Calculated properties

adsorbate-free Co (0001) facet, surface Co atom (bonded to 9 Co, and to Al of the adsorbate; level with the adsorbate-free surface's top heavy atom; one of 3 alike) beside reacted AlMe2Cl (split into CH3Al (on Co), CH3 (on Co) and Cl (on Co)), θ = 1.19 nm⁻²; RPBE ΔSCF on r2SCAN+rVV10 geometries (remark: its lab check passed, but had no case like this; its calibration, in a metal, may not carry over; other products may be lower; about the mean of a spin-split line); EB(Co 2p3/2) (EF = 0, calibrated to one experimental line) 778.16 eV
bare CoSi2(111), ending in a Si-Co-Si trilayer, surface Co atom (bonded to 7 Si, and to S of the adsorbate; 0.5 Å below the adsorbate-free surface's top heavy atom) beside reacted H2S (split into SH (on Co and Si) and H (on Co)), coverage 0.91 per nm²; RPBE ΔSCF on r2SCAN+rVV10 geometries (remark: its lab check passed, but had no case like this; its calibration, in a metal, may not carry over; other products may be lower); EB(Co 2p3/2) (EF = 0, calibrated to one experimental line) 778.42 eV